{"compound": "a-InGaZnO₄", "system": "O atom (bonded to 2 Ga and 1 Zn; 2.61 Å from the defect) at interstitial H (charge -1; as H on metal; nearest metals Zn at 1.7 Å, Zn at 1.7 Å, Ga at 2.8 Å, Zn at 3.4 Å and Ga at 3.5 Å)", "method": "HSE06 on r²SCAN geometries", "remark": "such values missed their lab check; a learned potential made the glass; usually not the lowest form at this charge; includes a lasting rearrangement of the glass", "oxygen-17 quadrupolar coupling C_Q [MHz]": 4.43}